DFT results

At the MACE-MPA-0 (machine-learned potential) level, fergusonite lanthanum niobate (-0.5% (010) biaxial strain) shows a ΔE vs. the undeformed cell of 0.501 meV atom⁻¹ and an average in-plane stress (σ_xx + σ_yy)/2 (tensile > 0) of -1.121 GPa. According to PBE0@PBE, ordered Hg₀.₂₅Mg₀.₇₅S₀.₇₅Se₀.₂₅ (P3m1) has a theoretical smallest valence-to-conduction band gap at the same k-point of 2.334 eV. At the PET-MAD-S 1.6 (machine-learned potential) level, V₂Mg₄O₉ (P3̄c1) shows a Voigt–Reuss–Hill shear modulus of 77.06 GPa, a polycrystalline Young's modulus (Hill) of 199.3 GPa, an elastic stiffness constant C11 of 296.3 GPa, an elastic stiffness constant C12 of 120.1 GPa, an elastic stiffness constant C13 of 79.20 GPa and an elastic stiffness constant C33 of 297.6 GPa. At the DFT (r2SCAN) level, Al₂LuScO₆ (I4̄2m) (remark: without LO-TO splitting) shows a top zone-centre optical mode of 846 cm⁻¹. At the DFT-PBEsol level, FeCrB₈ (P2/m) (-1.2% (001) biaxial strain) shows a unit-cell edge length a of 4.527 Å, a unit-cell parameter b of 2.888 Å, a c-axis lattice parameter of 5.368 Å, a theoretical density of 4.598 g/cm³, an average nearest-neighbour interatomic distance of 1.772 Å and a shortest center-to-vertex distance in the B coordination polyhedron of 1.703 Å. According to DFT-PBE, SnSi2 (P-3m1) has a volume per atom of 25.2 Å³/atom. At the DFT-PBE level, CuMnSb (F-43m) (remark: not the ground state) shows a magnetization M of 1.45 μ_B/atom. According to r2SCAN+rVV10, lithium formate monohydrate (LiCH₃O₃) (-1.5% (001) biaxial strain) has a harmonic average of the effective mass of holes over crystal directions of 5.099 m₀, a ΔE vs. the undeformed cell of 0.393 meV atom⁻¹ and an average in-plane stress (σ_xx + σ_yy)/2 (tensile > 0) of -0.471 GPa. At the SCAN level, Sn3C2Ge (P3m1) shows a theoretical E_gap of 0.00 eV. At the DFT-PBEsol level, ordered Hf₀.₅Zr₀.₅O₂ (P4̄m2) (-1.2% (001) biaxial strain) shows a theoretical E_gap of 4.27 eV. According to BLYP, Fe3CoB4 (Pm) has a DOS within ~0.2 eV of E_F of 0.688 states/eV per atom, a spin polarization near the Fermi level of -69.36 % and a maximum atom-resolved spin moment of 1.295 Bohr magnetons. At the r2SCAN+rVV10 level, AuSbCl2I2 (P3m1) (at 3 GPa) shows a DOS within ~0.2 eV of E_F of 0.466 states/eV per atom.